formula & space group & case & theory & remark & result \\
\hline
HfPt2 & I4/mmm & (101) surface, 12.7 Å film & optB88-vdW & - & work function 5.04 eV \\
B3Si & Imma & Fe_{B} defect (site 2 of 4), 1 in 48 & DFT-PBEsol & doubtful: the cell isn't fully relaxed & net μ_spin per cell 1 Bohr magnetons; maximum spin magnetic moment on a single atom 0.609 Bohr magnetons \\
ordered SrS0.25Se0.75 & P2/c & neutral V_{Sr} defect (next to 2 S and 4 Se), 32-atom cell & DD-PBE0 & - & calculated energy gap between occupied and unoccupied states 0.000 eV \\
Ba2PtPdGa6 & R-3m & - & hybrid DFT (HSE06) & - & electronic density of states near the Fermi level (within about 0.2 eV) 0.181 states/eV per atom \\
Ta3Ru4Cu & Pmmm & neutral B interstitial, 32-atom cell & DFT-PBEsol & - & electronic density of states near the Fermi level (within about 0.4 eV) 0.533 states/eV per atom \\
Au2SiSb5Se6 & Cm & far pair & BEEF-vdW & doubtful: it includes the strain energy of another functional's geometry & pair interaction energy E_int (negative values indicate attraction) 0.124 eV \\
KH2CoPO5 & Pmn2_1 & neutral P_{Co} defect, 40-atom cell & PBEsol+U & - & net μ_spin per cell 8 Bohr magnetons; maximum spin magnetic moment on a single atom 2.570 Bohr magnetons \\
Hf3C2N & P-3m1 & (10-10) surface, 11.2 Å film & PET-OMAD-S (machine-learned potential) & - & surface energy 3.95 J/m2 \\